First-principles data

According to r2SCAN on r2SCAN+rVV10 geometries, a surface Ta atom (bonded to H and 5 N; 0.5 Å below the adsorbate-free surface's top heavy atom) beside reacted HF (split into F (on Ta) and H (on Ta)) on uncovered, distorted (100) face of TaN in its cubic phase (0.65 nm⁻² coverage) (remark: the thin slab distorts; the surface is metastable, as it has a lower form; other products may be lower) has a net Bader charge of the tantalum atom in the ground state of 1.97 e and a q_Bader(Ta) with the core hole (hole charge included) of 1.43 e.